First-principles data

We ran r²SCAN molecular dynamics on a recoiling F atom in AlF3 (α-AlF3, CN = 2 (Al), 176 atoms, 0 K, knock-on ~3° from [11-20], 39° from the closest bond, miss distance 0.2 Å to the F atom 4.8 Å in front) and found that its peak kinetic energy of any non-PKA atom (11.9 eV recoil) is 2.1 eV, its peak kinetic energy of any non-PKA atom (14.3 eV recoil) is 2.8 eV, its peak kinetic energy of any non-PKA atom (17.2 eV recoil) is 3.7 eV, its peak kinetic energy of any non-PKA atom (20.6 eV recoil) is 4.8 eV, its peak kinetic energy of any non-PKA atom (22.6 eV recoil) is 5.5 eV and its peak kinetic energy of any non-PKA atom (24.8 eV recoil) is 6.2 eV.